First-principles data

rev-vdW-DF2 run on cyclo[C(CH3)(SiH2)CHCHCHCH] adsorbed on Si-terminated HfSi(210) (axes b < c < a) finished: internal C-Si bond length of the adsorbate = 1.96 angstrom, longest Si–H bond in the adsorbed species = 1.62 angstrom